First-principles data

[PBEsol] ordered In0.5Ga0.5S, 2D form, +0.5% uniaxial strain along a shortest lattice vector: electron effective mass = 0.24 m₀
[vdW-DF2] cubic perovskite caesium lead chloride: ν_H = 0.321, speed of sound (longitudinal, polycrystalline) = 3.246 km/s, transverse wave speed c_T in a polycrystalline solid = 1.667 km/s, Debye temperature Θ_D from the average sound velocity = 163.6 K; vs measured: Poisson's ratio 0.373 (cubic perovskite, 323 K, Hill average of single-crystal constants, pulse ultrasonic elastic constants), longitudinal speed of sound 2.594 km/s (cubic perovskite, 323 K, isotropic Hill average from single-crystal constants, pulse ultrasonic elastic constants), transverse speed of sound 1.166 km/s (cubic perovskite, 323 K, isotropic Hill average from single-crystal constants, pulse ultrasonic elastic constants), Debye temperature 119 K (cubic perovskite, 323 K, from elastic constants, from Hill average velocities, pulse ultrasonic elastic constants)
[revPBE] SrCu2O2 (I4_1/amd) (remark: doubtful: it includes the strain energy of another functional's geometry): E_f = -1.3 eV atom⁻¹
[MACE-MPA-0 (machine-learned potential)] Ru6Rh7Co (P3m1), -1% biaxial strain in the (0001) plane: atomic volume = 14 Å^3/atom
[PBE] Na2GeO3 (sodium metagermanate) (Cmc2_1), +2.25% biaxial strain in the (001) plane, other dimensions held: calculated E_gap = 2.7 eV
[PBE] ordered ZrGe0.5Si0.5O4 (I-4): calculated lowest direct bandgap = 4.133 eV
[LDA] SiGe (Pmma): VRH shear modulus G = 61.28 GPa, VRH-averaged elastic modulus E = 148.4 GPa, ν_H = 0.211, estimated Vickers hardness (empirical correlation) = 9.253 GPa, speed of sound (longitudinal, polycrystalline) = 6.419 km/s
[PBE+D3(BJ)] TiPtSe2Te2 (Pm): calculated E_gap = 0.0 eV